Computed values

We ran LDA on Ge2BiSbTe6 [Cm, no. 8] (remark: doubtful: it includes the strain energy of another functional's geometry) and found that its ΔH_mix relative to GeBiTe3 (C2/m) and GeSbTe3 (C2/m) is 0.953 meV per atom.